Crystal	Case	Method	Remark	Result
bare TiN(100)	reaction [C2H5O]* + Ru(dmbd)(CO)3 → [C2H5O]Ru(dmbd)(CO)2* + CO (Ru(dmbd)(CO)3 = tricarbonyl(2,3-dimethylbutadiene)ruthenium) at a full inhibitor layer of ethanol (bound by EtOH → C2H5O* + ½ H2; 6.7 per nm²), less one molecule per cell,, 1.78 nm² cell	r2SCAN+rVV10	an unconfirmed saddle	length of the reacting Ru–O bond in the transition-state structure 3.06 Å; length of the reacting Ru–C bond in the transition-state structure 2.82 Å
Cu2O(100) with 5.6 bridging OH per nm² (a model of copper's native oxide)	reaction Ru(tmm)(CO)3 → Ru(tmm)(CO)2* + CO (Ru(tmm)(CO)3 = tricarbonyl(trimethylenemethane)ruthenium) at a full inhibitor layer of acetic acid (bound by AcOH + OH* → C2H3O2* + H2O; 5.6 per nm²), less one molecule per cell,, 1.43 nm² cell	r2SCAN+rVV10	-	length of the reacting Ru–O bond in the transition-state structure 2.58 Å; length of the reacting Ru–C bond in the transition-state structure 2.77 Å
Ru(0001) (clean surface)	reaction [CH3O3S]* + Ru(tmm)(CO)3 → [CH3O3S]Ru(tmm)(CO)2* + CO (Ru(tmm)(CO)3 = tricarbonyl(trimethylenemethane)ruthenium) at a full inhibitor layer of methanesulfonic acid (bound by MeSO3H → CH3SO3* + ½ H2; 5.7 per nm²), less one molecule per cell,, cell footprint 1.57 nm²	r2SCAN+rVV10	-	length of the reacting Ru–O bond in the transition-state structure 2.73 Å; length of the reacting Ru–C bond in the transition-state structure 2.84 Å
amorphous SiO2 with 4.1 OH per nm²	reaction Ru(dmbd)(CO)3 → Ru(dmbd)(CO)2* + CO (Ru(dmbd)(CO)3 = tricarbonyl(2,3-dimethylbutadiene)ruthenium) at a full inhibitor layer of acetic acid (bound by AcOH + OH* → C2H3O2* + H2O; 3.4 per nm²), less one molecule per cell,, 1.45 nm² cell	r2SCAN+rVV10	one patch of a glass that a learned potential made; the slab has a lower form	length of the reacting Ru–O bond in the transition-state structure 2.80 Å; length of the reacting Ru–C bond in the transition-state structure 3.01 Å
a-TiO2 (4.1 OH/nm²)	reaction Ru(tmm)(CO)3 → Ru(tmm)(CO)2* + CO (Ru(tmm)(CO)3 = tricarbonyl(trimethylenemethane)ruthenium) at a full inhibitor layer of acetic acid (bound by AcOH + OH* → C2H3O2* + H2O; 4.1 per nm²), cell footprint 1.46 nm²	r2SCAN+rVV10	an unconfirmed saddle; one patch of a glass that a learned potential made	length of the reacting Ru–O bond in the transition-state structure 2.74 Å; length of the reacting Ru–C bond in the transition-state structure 2.84 Å
a-Ta2O5 (4.7 OH/nm²)	reaction Ru(tmm)(CO)3 → Ru(tmm)(CO)2* + CO (Ru(tmm)(CO)3 = tricarbonyl(trimethylenemethane)ruthenium) at a full inhibitor layer of acetylacetone (enol) (bound by Hacac + OH* → C5H7O2* + H2O; 3.1 per nm²), less one molecule per cell,, cell footprint 1.27 nm²	r2SCAN+rVV10	an unconfirmed saddle; one patch of a glass that a learned potential made; the slab has a lower form	length of the reacting Ru–O bond in the transition-state structure 2.78 Å; length of the reacting Ru–C bond in the transition-state structure 2.84 Å
amorphous Si3N4 with 4.3 NH2 and 4.3 NH per nm²	reaction [C2H3O2]* + RuCpEt(CO)2 → [C2H3O2]Ru(C5H5)Et(CO)* + CO (RuCpEt(CO)2 = dicarbonyl(cyclopentadienyl)(ethyl)ruthenium) at a full inhibitor layer of acetic acid (bound by AcOH + NH2* → C2H3O2* + NH3; 4.3 per nm²), less one molecule per cell,, 1.16 nm² cell	r2SCAN+rVV10	an unconfirmed saddle; one patch of a glass that a learned potential made; the slab has a lower form	length of the reacting Ru–O bond in the transition-state structure 2.14 Å; length of the reacting Ru–C bond in the transition-state structure 2.30 Å
bare Cu(111)	reaction RuO4 → RuO3* + O* at a full inhibitor layer of methanesulfonic acid (bound by MeSO3H → CH3SO3* + ½ H2; 5.4 per nm²), less one molecule per cell,, 1.48 nm² cell	r2SCAN+rVV10	the inhibitors move aside, over an unknown barrier; the reference layer relaxed to a lower form	length of the reacting Ru–O bond in the transition-state structure 2.78 Å; length of the reacting Ru–Cu bond in the transition-state structure 2.67 Å; length of the reacting O–Cu bond in the transition-state structure 1.88 Å